DFT results

[BLYP] 4H-Ge (P63/mmc), Br substituting for Ge (site 2 of 2), 1 in 32 (remark: doubtful: it includes the strain energy of another functional's geometry): ΔE_sub = 0.9 eV
[HSE06] YCu2Ga2 (I4/mmm), Sc substituting for Y, 1 in 5: average DOS within approximately ±0.4 eV of the Fermi level = 0.390 states/eV per atom
[CAM-B3LYP] Zn4S3Se (Pmc21), B substituting for Zn (site 2 of 4), 1 in 16: theoretical widest band gap in the vicinity of the Fermi level = 2.753 eV, theoretical energy of the lowest unoccupied state relative to the highest occupied state = 0.000 eV
[HSE06+D3] S2Se2SnZr (C2/m): avg. interlayer spacing = 6.230 angstrom
[HSE06] AgS4ScSn (Imma): theoretical bandgap energy = 1.0 eV
[r2SCAN+D3(BJ)] CuLa2O4 (Cmce), S_O (6-fold site), substituted fraction x = 1/16: average DOS within approximately ±0.4 eV of the Fermi level = 0.134 states/eV per atom
[PET-OMat-S (machine-learned potential)] Ca3GaMg2 (Cmmm) (remark: without LO-TO splitting): maximum zone-center phonon frequency (no LO-TO splitting) = 223 cm^-1
[BEEF-vdW] Y2Cu4GaAl3 (P-4m2): average DOS within approximately ±0.4 eV of the Fermi level = 0.499 states/eV per atom
[HSE06] Ba2SeTe (R-3m): theoretical lowest direct bandgap = 2.775 eV
[EV93] FeMn3P2 (Pm), Cr_Fe, substituted fraction x = 1/4 (remark: doubtful): average DOS within approximately ±0.4 eV of the Fermi level = 0.749 states/eV per atom, spin polarization ratio near the Fermi energy = -1.82 %, total spin moment ms of the cell = 0.279 μB, largest local magnetic moment (spin contribution) = 3.208 μB
[vdW-DF3-opt1] Zr2Nb2C3 (R3m), neutral C interstitial, 28-atom cell, from the pure elements (remark: doubtful: it includes the strain energy of another functional's geometry): E_form = -2.3 eV
[HSE06] AlAs6Ga4In (Pm): theoretical widest band gap in the vicinity of the Fermi level = 1.176 eV, theoretical energy of the lowest unoccupied state relative to the highest occupied state = 1.176 eV
[HSE06] AgLiMoO4 (100) surface (I-4), 5.0 Å thick: E_vac − E_VBM = 7.9 eV
[PBEsol] BInN2 (110) surface (I-42d), 7.9 Å thick: EA = 4.3 eV
[MS0] Ba4O12PbSn3 (Im-3m), V_Sn⁰, 40 atoms per supercell, pure elements as reference (remark: doubtful: it includes the strain energy of another functional's geometry): E_form = 11.3 eV
[LDA] AgGaTe2 (P21/c), (010) surface, 8.2 Å film: EA = 4.2 eV